First-principles data

1. PdAg₄Zn₅ (P4/mmm), (101) surface, 9.1 Å thick film: DFT (PBEsol) γ_surf 1.33 J/m²
2. ordered W₀.₅Mo₀.₅STe (Pm), nanosheet, 2 monolayers: r2SCAN+rVV10 (remark: doubtful) ionization potential (IP) 6.01 eV
3. SrNiAl₂ (R3m), Ag on the Ni site (AgNi), Ag doping level: 25%: HSEsol density of states within about 0.4 eV of the Fermi energy 0.451 states/eV per atom
4. Ni₂In₃ (P3̄m1), Pt on the Ni site (PtNi), 1 of 12 replaced: DFT (PBEsol) substitution energy -0.61 eV
5. As₂Te₃ (arsenic tritelluride) (P1̄), Bi on the As site (BiAs) (3-fold site), 1 of 20 replaced: optB88-vdW substitution energy -0.47 eV
6. Ti₂MnFe (P4/mmm), (110) surface, 8.3 Å thick film: DFT (PBEsol) average nearest-neighbor distance ⟨dNN⟩ 2.480 angstrom, separation of the film's two opposite outermost atomic planes 6.258 angstrom, shortest interatomic distance 2.419 angstrom
7. WRhNi₆ (I4/mmm): DFT (LDA) magnetic moment 0.00 μ_B/atom
8. CsK₂YbP₂O₈ (P3̄m1), neutral vacancy on the K sublattice (VK), 28-atom supercell, referenced to the pure elements: DFT (r2SCAN) (remark: doubtful: the result may have an error that comes from the set-up or the analysis) formation enthalpy 4.96 eV
9. CrCo (Pmma), (001) surface, 12.9 Å film: MACE-MPA-0 (machine-learned potential) γ_surf 2.63 J/m²
10. Nb6NiCu (I4/mmm): DFT (PBEsol) density of states within about 0.2 eV of the Fermi energy 1.039 states/eV per atom, Voigt–Reuss–Hill shear modulus 45.65 GPa, Young's modulus E in the Hill approximation 126.5 GPa, second-order elastic constant C11 256.9 GPa, second-order elastic constant C12 181.0 GPa, second-order elastic constant C13 130.3 GPa
11. HgWO₄ (mercury(II) tungstate) (C2/c), Al on the Hg site (AlHg), 1 of 4 replaced: hybrid DFT (HSE06) calculated widest gap in the density of states around EF 3.406 eV, calculated ε(lowest unoccupied) − ε(highest occupied) 0.000 eV
12. CeSF (cerium fluorosulfide) (P4/nmm), (001) surface, 13.8 Å thick film: hybrid DFT (HSE06) (remark: doubtful: the cells may be in different spin or electronic states, so their differences needn't come from the stated change) largest single-site spin moment (m_max) 0.958 μ_B
13. ScZrSe, (101)-cut slab, ≈10-Å-thick layer, indices in the ordered crystal's lattice basis: DFT (r2SCAN) calculated band gap 0.00 eV
14. 1T-vanadium diselenide (P3̄m1): HISS largest single-site spin moment (m_max) 1.831 μ_B
15. Pb4CdS5 (Immm): DFT (r2SCAN) length of lattice vector a 4.116 angstrom, lattice constant b 5.929 angstrom, c-axis length 20.81 angstrom
16. MgBe2N2 (P-3m1), (10-11) surface, 6.8 Å film: PBEsol+D3 calculated band gap 3.16 eV
17. ZrGeO₄ (zirconium germanate) (I4₁/a), Zn on the Ge site (ZnGe), 1 of 4 replaced: PBEsol+SOC total magnetic moment per cell 1.999 μ_B, largest single-site spin moment (m_max) 0.249 μ_B, largest magnitude of the atomic orbital moment μL 0.016 μ_B
18. InAlSb2 (R3m), Ge substituting for In, under -1% of biaxial strain in the (0001) plane ({111} on the underlying cubic axes), 1 in 7: SevenNet-0 (machine-learned potential) substitution energy 0.43 eV
19. K₂Na₂PdPtAs₄ (C2/m): vdW-DF2 me* 0.29 m0
20. ordered Hf₀.₅Zr₀.₅Zn₂ (F4̄3m), Ga on the Zn site (GaZn), 1 of 16 replaced: hybrid DFT (HSE06) substitution energy -0.72 eV
21. NbVO₅ (Pnma), Ta on the Nb site (Ta_Nb), 1 of 4 replaced: DFT (PBEsol) substitution energy -0.72 eV
22. Ga2BN2P (Imm2), (100) surface, 9.6 Å film: HISS ionization potential (IP) 6.21 eV
23. HfCuGaAl (Pmmm), Zn on the Ga site (ZnGa), 1 of 8 replaced: SevenNet-l3i5 (machine-learned potential) substitution energy 0.37 eV
24. WMoAl2N4 (P3m1): PET-MAD-S 1.6 (machine-learned potential) mean atomic volume 11.2 Å³ per atom